| formula | symmetry | functional | isotropic shear modulus μ (Hill approximation) [GPa] | VRH-averaged elastic modulus E [GPa] | elastic modulus C11 [GPa] | elastic modulus C12 [GPa] | elastic modulus C44 [GPa] |
|---|---|---|---|---|---|---|---|
| Al4P3N | P-43m | PET-OMAD-S (machine-learned potential) | 51.97 | 133.2 | 149.0 | 77.70 | 66.91 |